Calculated properties

* HfGa2 (0 1 0) surface [Cmmm], thickness t = 12.7 Å: PBEsol surface energy 1.5 J/m²
* ZrV2Ru3 (1 1 0) surface [P4/mmm], thickness t = 4.2 Å: LDA (remark: doubtful: it includes the strain energy of another functional's geometry) surface energy 2.8 J/m²
* α-cristobalite GeO2 [P41212], (100) surface, 7.5 Å film: r²SCAN+rVV10 surface energy 0.7 J/m²
* BeZnSn2As4 (1 0 0) surface [I-42m], thickness t = 14.4 Å: r²SCAN surface energy 1.0 J/m²
* In2BiTe [Cmcm], (001) surface, 15.3 Å film: r²SCAN+D4 surface energy 0.3 J/m²
* ScRhAu2 (1 0 0) surface [I4/mmm], thickness t = 5.8 Å: SevenNet-0 (machine-learned potential) surface energy 1.2 J/m²
* DyAgTe2 (1 0 0) surface [P-42_1m], thickness t = 3.5 Å: PET-OMat-S (machine-learned potential) surface energy 0.5 J/m²
* ScZrRh2 (1 1 0) surface [Fm-3m], thickness t = 9.1 Å: PBEsol surface energy 1.6 J/m²
* NbAu4 (1 0 0) surface [I4/m], thickness t = 9.6 Å: r²SCAN+D3(BJ)+SOC (remark: doubtful: it includes the strain energy of another functional's geometry) surface energy 2.1 J/m²
* HgZn2S2Se (11-20) surface [R3m], thickness t = 5.9 Å: PBEsol surface energy 0.3 J/m²
* Ru5AuGa6 (0 0 1) surface [Immm], thickness t = 6.4 Å: optB88-vdW (remark: doubtful: it includes the strain energy of another functional's geometry) surface energy 1.7 J/m²
* Ca2Zn3Ge [Pmc21], (010) surface, 7.7 Å film: vdW-DF2 (remark: doubtful: it includes the strain energy of another functional's geometry) surface energy 0.7 J/m²
* YScSb2 (11-20) surface [P-3m1], thickness t = 12.6 Å: HSE06 (remark: doubtful: it includes the strain energy of another functional's geometry) surface energy 1.0 J/m²
* Nb2RhCo [P4/mmm], (110) surface, 4.0 Å film: HSE06 (remark: doubtful: it includes the strain energy of another functional's geometry) surface energy 2.5 J/m²
* NiAs-type TiSe [P63/mmc], (11-20) surface, 6.7 Å film: HSE06 (remark: doubtful: it includes the strain energy of another functional's geometry) surface energy 0.9 J/m²
* HfRhPdSn (1 1 0) surface [F-43m], thickness t = 4.6 Å: HSE03 (remark: doubtful: it includes the strain energy of another functional's geometry) surface energy 1.3 J/m²